First-principles data

tetragonal MoRh₃Ga₂ (P4/mmm) by r2SCAN meta-GGA (remark: without LO-TO splitting) -> highest Γ-point phonon frequency 241 1/cm
monoclinic CsRbTl₂Hg₂S₄ (P2) by HSE06 hybrid DFT -> formation enthalpy -0.6 eV atom⁻¹
cubic Li₂CdIn (F4̄3m) by r2SCAN meta-GGA -> V/N 19 Å^3/atom
RbLiGeF6 (P312), +3.6% shear strain between [0001] and [1-100] by r2SCAN meta-GGA -> lowest ω_opt(Γ) (< 0 if imaginary) 58.41 1/cm, mean electronic dielectric constant ε∞ 1.866, isotropically averaged refractive index n(λ → ∞) 1.366
trigonal GaAl₂PSb₂ (P3m1) by DFT (PBEsol) -> polycrystalline shear modulus in the Voigt-Reuss-Hill approximation 29.97 GPa, Hill Young's modulus EH 76.79 GPa, elastic stiffness constant C11 98.49 GPa, elastic stiffness constant C12 39.32 GPa, elastic stiffness constant C13 32.66 GPa, elastic stiffness constant C33 120.5 GPa
orthorhombic NiCuAl (Cmcm) by AM05 -> formation enthalpy -0.4 eV atom⁻¹
trigonal Mo₄STe₇ (P3m1), -1% uniaxial deformation along [0001] by r²SCAN+rVV10 (remark: without LO-TO splitting) -> highest Γ-point phonon frequency 375 1/cm
tetragonal LiCuSc₂Se₄ (I4̄2m) by HSE06 hybrid DFT -> lowest ω_opt(Γ) (< 0 if imaginary) 60.25 1/cm
monoclinic La₃AsPSe (C2/c) by HSE06 hybrid DFT -> V/N 28 Å^3/atom
tetragonal BeZn₃S₄ (P4̄m2) by r2SCAN meta-GGA -> mass per unit volume 3.799 g/cm³, mean nearest-neighbor separation 2.261 angstrom, lattice parameter a 3.706 angstrom, cell parameter along the c axis 10.61 angstrom, average distance from the S site to its 4 nearest neighbors 2.281 angstrom
hexagonal Co₄PtNi (P6/mmm), at a pressure of 3 GPa by DFT (PBEsol) -> lowest ω_opt(Γ) (< 0 if imaginary) 53.15 1/cm
trigonal CaCd₅P₄ (P3̄m1), cell parameters taken from CaMg₅P₄ by HSE06 hybrid DFT -> calculated Eg 0.6 eV